Computed values

Al2BiMn3 in P4/nmm; DFT (r2SCAN); mean atomic volume 18 Å3/atom
CsRh8Si8 in P4/m; DFT (r2SCAN); mean atomic volume 17 Å3/atom
Ba4Cs2Ge6Hf2N17Sc20 in Immm; DFT (r2SCAN); mean atomic volume 18 Å3/atom
Lu2Se4Zn in P63mc; r²SCAN+rVV10; mean atomic volume 25 Å3/atom
MoWZr in Imma; DFT-PBEsol; mean atomic volume 18 Å3/atom
BiHNb15Sb10Ta3Te31 in Cm, nonmagnetic calculation; r²SCAN+rVV10; mean atomic volume 24 Å3/atom
Bi2La2Mg3NiO24Sr4Ta4 in P-1; DFT (r2SCAN); mean atomic volume 13 Å3/atom
Ge64Ni in R-3m; DFT (r2SCAN); mean atomic volume 23 Å3/atom